{"formula": "Cd4Te3Se", "sg": "P-43m", "xc": "r2SCAN+rVV10 shifted to the HSE06 gap", "refractive index at long wavelengths": 2.65, "electronic permittivity": 7.00, "refractive index at 589 nm": 2.89, "onset of direct absorption at 1 per μm [eV]": 1.47, "calculated onset above band gap [eV]": 0.03, "onset of direct absorption at 10 per μm [eV]": 2.84}